Simulation summary

the gas-phase abstraction Sn(CH3)4 + O → Sn(CH2)(CH3)3 + OH by PW6B95-D3(BJ)//ωB97X-D3(BJ) (remark: the same calculation in ωB97M-V missed its lab check on activation energies) => activation enthalpy at 298 K (from separated reactants, triplet path) 6.8 kJ/mol
gas-phase ligand exchange between WOF$_4$ and Ga(CH$_3$)$_3$ to form WO(CH$_3$)F$_3$ and Ga(CH$_3$)$_2$F by PBE0-D3(BJ)//ωB97X-D3(BJ) (remark: not checked against measurements; a lower saddle may exist) => activation enthalpy at 298 K (from separated reactants, singlet path) 16.4 kJ/mol
gas-phase reaction Hf(CH3O)(MeCp)2(CH3) + cyclo[OSiH2OSiH2OSiH2] → Hf(OSiH2OSiH2OSiH2OCH3)(MeCp)2(CH3), second reactant: a molecular model of a siloxane ring of three Si; surface modeled: silica by PBE0-D3(BJ)//ωB97X-D3(BJ) (remark: not checked against measurements) => activation enthalpy at 298 K (from separated reactants, singlet path) 0.3 kJ/mol
oxidative addition reaction Pt(CH$_2$CHCH$_2$)$_2$ + CH$_3$OH → PtH(CH$_2$CHCH$_2$)$_2$(CH$_3$O) in the gas phase by r2SCAN-D4//ωB97X-D3(BJ) (remark: the same calculation in ωB97M-V missed its lab check on activation energies) => activation enthalpy at 298 K (from separated reactants, singlet path) 157.3 kJ/mol
gas-phase protolysis Ir(cod)Cp + HI → Ir(cod)I + CpH, cod: 1,5-cyclooctadiene by PBE0-D3(BJ)//ωB97X-D3(BJ) (remark: the same calculation in ωB97M-V missed its lab check on activation energies; the saddle lies below the separated products) => activation enthalpy at 298 K (from separated reactants, singlet path) 62.4 kJ/mol
oxidative addition reaction CuI + CH$_3$CH$_2$I → Cu(C$_2$H$_5$)I$_2$ in the gas phase by ωB97M-V//ωB97X-D3(BJ) (remark: this method missed its lab check on activation energies; backside and radical paths weren't searched) => activation enthalpy at 298 K (from separated reactants, triplet path) 209.1 kJ/mol
gas-phase conversion of Zn(C$_2$H$_5$)$_2$ to Zn(C$_2$H$_5$)(OOH) via protonolysis by H$_2$O$_2$ with release of C$_2$H$_6$ by CCSD(T)//ωB97X-D3(BJ) (remark: the same calculation in ωB97M-V missed its lab check on activation energies; its basis overbinds saddles with such heavy atoms, so the barrier is probably too low) => activation enthalpy at 298 K (from separated reactants, singlet path) 45.0 kJ/mol
gas-phase abstraction WH2Cp2 + O → WHCp2 + OH by ωB97M-V//ωB97X-D3(BJ) (remark: this method missed its lab check on activation energies; the saddle lies below the separated products; strong spin-orbit coupling is left out) => activation enthalpy at 298 K (from separated reactants, triplet path) -161.1 kJ/mol
oxidative addition reaction PtCl2(CO) + HBr → PtHBrCl2(CO) in the gas phase by CCSD(T)//ωB97X-D3(BJ) (remark: the same calculation in ωB97M-V missed its lab check on activation energies; its basis overbinds saddles with such heavy atoms, so the barrier is probably too low) => activation enthalpy at 298 K (from separated reactants, singlet path) -16.4 kJ/mol
gas-phase conversion of SiF$_3$CH$_3$ to SiF$_4$ via protonolysis by HF with release of CH$_4$ by ωB97M-V//ωB97X-D3(BJ) (remark: this method missed its lab check on activation energies) => activation enthalpy at 298 K (from separated reactants, singlet path) 142.3 kJ/mol
exchange reaction PtCl2(CO)2(g) + SiF4(g) → PtClF(CO)2(g) + SiClF3(g) by PBE0-D3(BJ)//ωB97X-D3(BJ) (remark: not checked against measurements) => activation enthalpy at 298 K (from separated reactants, singlet path) 132.6 kJ/mol
the gas-phase ligand exchange WH2Br3 + SiH4 → WH3Br2 + SiH3Br by ωB97M-V//ωB97X-D3(BJ) (remark: not checked against measurements; strong spin-orbit coupling is left out) => activation enthalpy at 298 K (from separated reactants, doublet path) 59.7 kJ/mol
gas-phase reaction Pt(CH3)Cl(CO)2 + HCl → PtCl2(CO)2 + CH4 by PBE0-D3(BJ)//ωB97X-D3(BJ) (remark: the same calculation in ωB97M-V missed its lab check on activation energies) => activation enthalpy at 298 K (from separated reactants, singlet path) 113.3 kJ/mol
gas-phase conversion of AlH(CH$_3$)$_2$ to AlH(CH$_3$)(OOH) via protonolysis by H$_2$O$_2$ with release of CH$_4$ by ωB97M-V//ωB97X-D3(BJ) (remark: this method missed its lab check on activation energies) => activation enthalpy at 298 K (from separated reactants, singlet path) -8.5 kJ/mol
gas-phase reaction MoCp2 + Si(OH)(CH3)(OSiH3)2 → MoH(OSi(CH3)(OSiH3)2)Cp2, second reactant: a molecular model of a silanol beside a methyl; surface modeled: a low-k organosilicate by r2SCAN-D4//ωB97X-D3(BJ) (remark: not checked against measurements) => activation enthalpy at 298 K (from separated reactants, triplet path) 56.9 kJ/mol
gas-phase reaction RuF5 + H2O2 → Ru(OOH)F4 + HF by ωB97M-V//ωB97X-D3(BJ) (ωB97X-V for some structures) (remark: this method missed its lab check on activation energies) => activation enthalpy at 298 K (from separated reactants, quartet path) -39.2 kJ/mol
gas-phase conversion of AlH(C$_2$H$_5$)$_2$ to AlH$_2$(C$_2$H$_5$) via protonolysis by H$_2$ with release of C$_2$H$_6$ by CCSD(T)//ωB97X-D3(BJ) (remark: the same calculation in ωB97M-V missed its lab check on activation energies) => activation enthalpy at 298 K (from separated reactants, singlet path) 106.6 kJ/mol
gas-phase protolysis Ir(acac)3 + CH3OH → Ir(CH3O)(acac)2 + Hacac, Hacac: acetylacetone (enol), acac: acetylacetonate by r2SCAN-D4//ωB97X-D3(BJ) (remark: the same calculation in ωB97M-V missed its lab check on activation energies; the saddle lies below the separated products) => activation enthalpy at 298 K (from separated reactants, singlet path) 83.8 kJ/mol
gas-phase silylation reaction InF$_3$ + SiHCl$_3$ → In(SiCl$_3$)F$_2$ + HF by PW6B95-D3(BJ)//ωB97X-D3(BJ) (remark: not checked against measurements) => activation enthalpy at 298 K (from separated reactants, singlet path) 80.2 kJ/mol
vapor-phase abstraction reaction of Ta(CH$_3$O)$_5$ with oxygen atoms producing Ta(CH$_3$O)$_4$(HCHO) and OH by ωB97M-V//ωB97X-D3(BJ) (remark: this method missed its lab check on activation energies) => activation enthalpy at 298 K (from separated reactants, triplet path) -38.6 kJ/mol
gas-phase abstraction from the antimony complex Sb(N(CH$_3$)$_2$)3 by H, yielding Sb(CH$_3$NCH$_2$)(N(CH$_3$)$_2$)2 and H$_2$ by r2SCAN-D4//ωB97X-D3(BJ) (remark: the same calculation in ωB97M-V missed its lab check on activation energies) => activation enthalpy at 298 K (from separated reactants, doublet path) -23.1 kJ/mol
gas-phase abstraction pathway from SiHCl$_3$ + GeH$_3$ to SiHCl$_2$ + GeH$_3$Cl by PBE0-D3(BJ)//ωB97X-D3(BJ) (remark: the same calculation in ωB97M-V missed its lab check on activation energies) => activation enthalpy at 298 K (from separated reactants, doublet path) 70.3 kJ/mol
gas-phase Sn(N(CH$_3$)$_2$)4 + CH$_3$OH → Sn(N(CH$_3$)$_2$)3(CH$_3$O) + HN(CH$_3$)$_2$ by ωB97M-V//ωB97X-D3(BJ) (remark: this method missed its lab check on activation energies) => activation enthalpy at 298 K (from separated reactants, singlet path) -9.3 kJ/mol
gas-phase conversion of Ga(C$_2$H$_5$)I$_2$ to GaI$_3$ via protonolysis by HI with release of C$_2$H$_6$ by ωB97M-V//ωB97X-D3(BJ) (remark: this method missed its lab check on activation energies) => activation enthalpy at 298 K (from separated reactants, singlet path) 52.0 kJ/mol